Calculated properties

Crystal  Symmetry  Theory  Valence-band hole effective mass within the ab plane [m_0]  Hole mass parallel to the c-axis [m_0]
CdNa2Se2  P3m1, #156  r2SCAN+rVV10  1.9  0.50